BiGaO3 [P21/c] was studied in DFT-r2SCAN, where its a-axis lattice constant equals 7.290 Å, its lattice constant b equals 5.193 Å and its unit-cell parameter c equals 8.442 Å.
Within DFT (LDA), the hexagonal Al₃CoSc₂ (101̄0) surface [#194] (film thickness 13.6 Å) is found to have an electronic density of states near the Fermi level (within about 0.2 eV) of 0.731 states/eV per atom.
Within DFT-HSE06, Rh on the Ni site (Rh_Ni) in CsCl-type AlNi (1 in every 16 substituted) is found to have an electronic density of states near the Fermi level (within about 0.4 eV) of 0.281 states/eV per atom.
Within PET-MAD-S 1.6 (machine-learned potential), RaTe [Fm-3m] is found to have an average volume per atom of 48.1 A^3/atom.
Ni on the Ru site (Ni_Ru) (site 4 of 5) in trigonal Co₇Ru₅ [#156] (20% Ni-doped) was studied in DFT-PBEsol, where its a-axis lattice constant equals 2.577 Å, its unit-cell parameter c equals 24.01 Å, its mean distance between the dopant and its 12 nearest neighbours equals 2.539 Å and its ΔV_atom/V_atom equals -2.135 %.
Within DFT-HSE06, the tetragonal Rh₂BaB₂ (101) surface [#139] (film thickness 3.7 Å) (remark: doubtful) is found to have an electronic density of states near the Fermi level (within about 0.2 eV) of 0.503 states/eV per atom.
the monoclinic KRbSe₅ (010) surface [#8] (film thickness 21.0 Å) was studied in HLE16 (remark: doubtful: the cells may differ in a second way, such as a distortion that only some of them made, so their differences needn't come from the stated change), where its ionization energy equals 5.60 eV.
Within HISS, the half-Heusler CdNaAs (110) surface (film thickness 9.2 Å) is found to have a calculated electronic band gap of 1.05 eV.
Within DFT-HSE06, hexagonal AlAgY [#189] is found to have an electronic density of states near the Fermi level (within about 0.2 eV) of 0.491 states/eV per atom.
monoclinic Au₄Pd₂Ti [#12] was studied in BLYP, where its calculated electronic band gap equals 0.00 eV.
Within DFT-r2SCAN, the neutral Ga vacancy (V_Ga) (site 2 of 2) in monoclinic Ga₄BaO₇ [#15] (24-atom cell, chemical potentials of the pure elements) is found to have a defect formation energy of 10.09 eV.
Within DFT-PBEsol, Ga on the Si site (Ga_Si) in cubic PdBaSi [#198] (1 in every 8 substituted) is found to have an electronic density of states near the Fermi level (within about 0.4 eV) of 0.422 states/eV per atom.
tetragonal Pt₁₂Rh₂Ir [#87] was studied in DFT (LDA), where its electronic density of states near the Fermi level (within about 0.4 eV) equals 1.547 states/eV per atom.
Within DFT-PBEsol, the orthorhombic CoZr₂Si (010) surface [#26] (film thickness 10.6 Å) is found to have a γ_surf of 2.16 J/m².
The (010) surface of Y3RhPd2In2Sn [Amm2] (6.6 Å film) was studied in HSE12s, where its calculated electronic band gap equals 0.00 eV.
Within DFT-PBEsol, a (101̄0)-oriented slab of Ga₂Ag₂MgSr (~12 Å thick) (remark: doubtful) is found to have an electronic density of states near the Fermi level (within about 0.2 eV) of 0.534 states/eV per atom.
Zr substituting for Hf (11-fold site) in Hf2Ge [P-62m] (1 in 18) was studied in OFR2 (remark: doubtful: it includes the strain energy of another functional's geometry), where its substitution energy E_sub equals -0.27 eV.
Within DFT-PBEsol, monoclinic Cd₂BaRb₂S₄ [#12] is found to have an average electron effective mass of 0.28 mₑ.
The (110) surface of PtAg2Cu3 [Pmmm] (8.8 Å film) was studied in DFT-r2SCAN, where its work function Φ equals 4.80 eV.
A (112̄0)-oriented slab of ZnRh₂Sr (thickness t ≈ 11 Å (ordered-cell indices), Co substitution at the outermost Rh sites) was studied in DFT (LDA), where its magnetic moment equals 0.34 μB per atom.
Within rMS-RPBEl, the ST12 Ge (100) surface (11.9 Å thick hydrogen-passivated film) is found to have an EA of 3.68 eV.
the orthorhombic WV (100) surface [#65] (film thickness 7.7 Å) was studied in r2SCAN+D3(BJ)-ATM (remark: doubtful), where its electronic density of states near the Fermi level (within about 0.2 eV) equals 0.884 states/eV per atom, its DOS spin polarization near E_F equals 39.60 % and its largest local magnetic moment (spin contribution) equals 1.794 μ_B.
Within DFT-HSE06, the scheelite-type MoCaO₄ (001) surface [#88] (film thickness 11.3 Å) is found to have an ionization energy of 8.50 eV.
Within AM05, the tetragonal NiPt₂Fe (100) surface [#119] (film thickness 5.6 Å) is found to have a work function Φ of 4.78 eV.